Calculated properties

Within r2SCAN+U, LaFeGe2O7 [P21/c] is found to have a m<sub>net</sub> per magnetic atom (spins free to rotate) of 0.00 μB. MgMo<sub>2</sub>O<sub>4</sub> [Fd-3m] was studied in r2SCAN+U, where its m<sub>net</sub> per magnetic atom (spins free to rotate) equals 0.00 μB.